First-principles data

formula & case & functional & remark & result \\
\hline
methylated amorphous SiO2 (a model of SiOCH), with 2.8 Si-CH3 and 1.4 OH per nm² & reaction [C4H12NSi]* + CoCp(CO)2 → [C4H12NSi]Co(C5H5)(CO)* + CO (CoCp(CO)2 = dicarbonyl(cyclopentadienyl)cobalt) at a full inhibitor layer of bis(dimethylamino)dimethylsilane (bound by SiMe2(NMe2)2 + H* → SiC4H12N* + C2H7N; 0.7 per nm²), 1.45 nm² cell, gas at 10 Pa & transition-state theory on rev-vdW-DF2//r2SCAN+rVV10 & not checked against measurements; one patch of a glass that a learned potential made; the slab may have a lower form; with estimated vibrations & Arrhenius activation energy of the reaction from the adsorbed state (250 °C) 1.74 eV; log10 of the rate constant of the reaction from the adsorbed state in s⁻¹ (250 °C) -4.5; log10 of the reverse rate constant in s⁻¹ (250 °C) 11.4; log10 of the reaction probability per collision (250 °C) -17.9 \\
NH$_2$/NH-terminated amorphous Si$_3$N$_4$ (4.3 NH$_2$/nm², 4.3 NH/nm²) & reaction [C2H3O2]* + Mo(cht)(CO)3 → [C2H3O2]Mo(cht)(CO)2* + CO (Mo(cht)(CO)3 = tricarbonyl(cycloheptatriene)molybdenum) at a full inhibitor layer of acetic acid (bound by AcOH + NH2* → C2H3O2* + NH3; 4.3 per nm²), less one molecule per cell,, 1.16 nm² slab cell, gas phase at 10 Pa & transition-state theory on HSE06-D3(BJ)//r2SCAN+rVV10 & not checked against measurements; an unconfirmed saddle; its edge-sharing tetrahedra may be unusually reactive; one patch of a glass that a learned potential made; the slab has a lower form; with estimated vibrations & Arrhenius activation energy of the reaction from the adsorbed state (250 °C) 1.67 eV; log10 of the rate constant of the reaction from the adsorbed state in s⁻¹ (250 °C) -3.4; log10 of the reverse rate constant in s⁻¹ (250 °C) 5.2; log10 of the reaction probability per collision (250 °C) -13.9 \\
bare W(110) & reaction HfCl4 → HfCl3* + Cl* at a full inhibitor layer of diethyl sulfide (bound by Et2S → C2H5S* + C2H5*; 2.7 per nm²), less one molecule per cell,, 1.48 nm² cell, gas at 10 Pa & transition-state theory on rev-vdW-DF2//r2SCAN+rVV10 & not checked against measurements; with estimated vibrations & Arrhenius activation energy of the reaction from the adsorbed state (250 °C) 0.39 eV; log10 of the rate constant of the reaction from the adsorbed state in s⁻¹ (250 °C) 9.4; log10 of the reverse rate constant in s⁻¹ (250 °C) 11.7; log10 of the forward rate per site in s⁻¹, ignoring the reverse reaction (250 °C) 4.1 \\
bare (0001) face of ruthenium & reaction Ti(NMe2)4 → C8H23N4Ti* + H* (by C-H scission; Ti(NMe2)4 = tetrakis(dimethylamido)titanium) at a full inhibitor layer of aniline (bound by aniline → C6H6N* + ½ H2; 1.9 per nm²), less one molecule per cell,, 1.57 nm² slab cell, gas phase at 10 Pa & transition-state theory on r2SCAN+rVV10 & not checked against measurements; with estimated vibrations & Arrhenius activation energy of the reaction from the adsorbed state (250 °C) 0.44 eV; log10 of the prefactor of the reaction from the adsorbed state in s⁻¹ (250 °C) 13.1; log10 of the rate constant of the reaction from the adsorbed state in s⁻¹ (250 °C) 8.8; log10 of the reverse rate constant in s⁻¹ (250 °C) 3.1; log10 of the reaction probability per collision (250 °C) 0.0 \\
a-HfO$_2$ (6.7 OH/nm²) & reaction O-H* + HfCp2Me2 → O-Hf(C5H5)2Me* + CH4 (HfCp2Me2 = bis(cyclopentadienyl)dimethylhafnium) at a full inhibitor layer of trimethoxy(propyl)silane (bound by Si(nPr)(OMe)3 + H* → SiC5H13O2* + CH4O; 2.5 per nm²), less one molecule per cell,, 1.19 nm² slab cell, gas phase at 10 Pa & transition-state theory on HSE06-D3(BJ)//r2SCAN+rVV10 & not checked against measurements; one patch of a glass that a learned potential made; with estimated vibrations & Arrhenius activation energy of the reaction from the adsorbed state (250 °C) 1.46 eV; log10 of the rate constant of the reaction from the adsorbed state in s⁻¹ (250 °C) -2.6; log10 of the reverse rate constant in s⁻¹ (250 °C) -8.3; log10 of the reaction probability per collision (250 °C) -10.5 \\
a-Al$_2$O$_3$ (7.2 OH/nm²) & reaction [CH3S]* + Mo(CO)6 → [CH3S]Mo(CO)5* + CO at a full inhibitor layer of methanethiol (bound by MeSH + OH* → CH3S* + H2O; 4.5 per nm²), less one molecule per cell,, 1.11 nm² slab cell, gas phase at 10 Pa & transition-state theory on r2SCAN+rVV10 & not checked against measurements; an unconfirmed saddle; one patch of a glass that a learned potential made; the slab has a lower form; with estimated vibrations & Arrhenius activation energy of the reaction from the adsorbed state (250 °C) 1.04 eV; log10 of the prefactor of the reaction from the adsorbed state in s⁻¹ (250 °C) 12.2; log10 of the rate constant of the reaction from the adsorbed state in s⁻¹ (250 °C) 2.1; log10 of the reverse rate constant in s⁻¹ (250 °C) 6.7; log10 of the reaction probability per collision (250 °C) -8.5 \\
clean (100) surface of TiN & reaction WOCl4 → WOCl3* + Cl*, 1.16 nm² slab cell, gas phase at 10 Pa & transition-state theory on r2SCAN+rVV10 & this method missed its lab check on sticking probabilities & Arrhenius activation energy of the reaction from the adsorbed state (250 °C) 0.72 eV; log10 of the prefactor of the reaction from the adsorbed state in s⁻¹ (250 °C) 12.8; log10 of the rate constant of the reaction from the adsorbed state in s⁻¹ (250 °C) 5.9; log10 of the reverse rate constant in s⁻¹ (250 °C) 5.0; log10 of the forward rate per site in s⁻¹, ignoring the reverse reaction (250 °C) 4.1 \\
bare (110) face of molybdenum & reaction MoO2(acac)2 → C10H13MoO6* + H* (by C-H scission; MoO2(acac)2 = bis(acetylacetonato)dioxomolybdenum) at a full inhibitor layer of (dimethylamino)trimethylsilane (bound by SiMe3(NMe2) → SiC5H14N* + ½ H2; 2.0 per nm²), 1.54 nm² slab cell, gas phase at 10 Pa & transition-state theory on rev-vdW-DF2//r2SCAN+rVV10 & not checked against measurements; a higher saddle may lie on the way; an unconfirmed saddle; the inhibitors move aside, over an unknown barrier; with estimated vibrations & Arrhenius activation energy of the reaction from the adsorbed state (250 °C) 0.28 eV; log10 of the rate constant of the reaction from the adsorbed state in s⁻¹ (250 °C) 10.4; log10 of the reverse rate constant in s⁻¹ (250 °C) -6.1; log10 of the reaction probability per collision (250 °C) 0.0 \\
bare (111) face of copper & reaction Hf(NEtMe)4 → C12H31HfN4* + H* (by C-H scission; Hf(NEtMe)4 = tetrakis(ethylmethylamido)hafnium) at a full inhibitor layer of butylphosphonic acid (bound by BuPO3H2 → PC4H10O3* + ½ H2; 5.4 per nm²), 1.48 nm² slab cell, gas phase at 10 Pa & transition-state theory on rev-vdW-DF2//r2SCAN+rVV10 & not checked against measurements; a surface atom is drawn up, over an unknown barrier; from a constrained structure, not a true saddle; with estimated vibrations & Arrhenius activation energy of the reaction from the adsorbed state (250 °C) 3.65 eV; log10 of the rate constant of the reaction from the adsorbed state in s⁻¹ (250 °C) -22.8; log10 of the reaction probability per collision (250 °C) -39.2 \\